Computed values

MoCl5 adsorbed on a full inhibitor layer of pyridine (bound by pyridine → pyridine*; 2.5 per nm²), less one molecule per cell, on bare Ru(0001) (1.57 nm² cell) was studied in r2SCAN+rVV10, where its shortest Cl–Ru distance between the molecule and the surface (Cl in the molecule, Ru in the surface) equals 2.41 Å, its shortest Mo–Ru distance between the molecule and the surface (Mo in the molecule, Ru in the surface) equals 2.51 Å, its vertical position of the precursor's Mo atom relative to the topmost non-hydrogen atom of the unperturbed layer, positive above equals 0.0 Å and its q_Bader of the adsorbed molecule equals -1.29 e.